Computed values

* FrTaCl₆ [C2/c]: r2SCAN+rVV10 electron effective mass in a direction tilted 3 degrees from the perpendicular to the ab plane 3.5 m_e, electron effective mass along b 3.9 m_e, electron effective mass me* at 3° from a 4.8 m_e
* Li3(TeO3)(OH) [P21/m]: r2SCAN+rVV10 me* at 9° from the (100) plane normal 1.4 m_e, electron effective mass along b 2.2 m_e, effective electron mass at 9° to the c direction 2.6 m_e
* GaNbO₄ [C2/m]: r2SCAN electron effective mass along b 0.75 m_e, electron effective mass in a direction tilted 33 degrees from the perpendicular to the ab plane 3.4 m_e
* Sr(NH3)2Cl2 [C2/m]: r2SCAN+rVV10 effective electron mass at 2° to the c direction 0.47 m_e, conduction-band effective mass normal to that direction 0.49 m_e